Simulation summary

intermetallic IrAl in P4/mmm | r2SCAN+SOC | density of states within about 0.4 eV of the Fermi level: 0.304 states/eV per atom
hafnium tin sulfide (HfSnS4) in Pnc2 | HSE | volume: 21.9 Å³/atom
Mn2InC2 in Cmmm | PBEsol+DMFT (remark: not the ground state) | calculated band gap: 0.00 eV
Tl3SbS3 in Cm, on the lattice of In3SbS3 | r²SCAN | mean distance to the nearest neighbour: 2.562 Å | mean distance from the Tl site to its 4 nearest neighbours: 2.651 Å
magnesium lead tin selenide (MgPb3Sn2Se6) in P3m1 | optB86b-vdW (remark: doubtful: it includes the strain energy of another functional's geometry) | formation energy: -0.64 eV/atom
cesium iridium selenide (CsIrSe2) in R3m | GGA-PBEsol | electron effective mass: 0.39 m_e
scandium aluminum nitride (Sc3AlN4) in Amm2 | LDA | volume: 13.3 Å³/atom
Sc2HfN in Immm, -2.4% biaxial strain in the (001) plane | GGA-PBEsol | lowest optical phonon at the zone centre (negative if imaginary): 154.3 cm⁻¹
intermetallic Ni2PtFe in P4/mmm | r²SCAN | volume: 12.3 Å³/atom
TeSe2 in C2, -1.6% uniaxial strain along [010] | optPBE-vdW (remark: doubtful: it relaxed to a cell whose proportions differ from the given one's by over 8%; without LO-TO splitting) | highest zone-center phonon: 175 cm-1
intermetallic MgLaCuZn in Imm2 | HSE | density of states within about 0.4 eV of the Fermi level: 0.460 states/eV per atom
HfTeSe in C2/m, at 2 GPa | r2SCAN+rVV10 | density of states within about 0.2 eV of the Fermi level: 0.075 states/eV per atom
intermetallic Ba2Cu in P-3m1 | SOGGA | volume: 44.4 Å³/atom
TlHF2 in R-3m | DD-r2SCANH | calculated band gap: 6.83 eV
intermetallic TiCu3In4 in P4/mmm | r²SCAN | formation energy: 0.03 eV/atom
AuSeCl in P-1 | rVV10 | shear modulus (Hill average): 8.42 GPa | Young's modulus (Hill average): 22.52 GPa | Poisson's ratio (Hill average): 0.337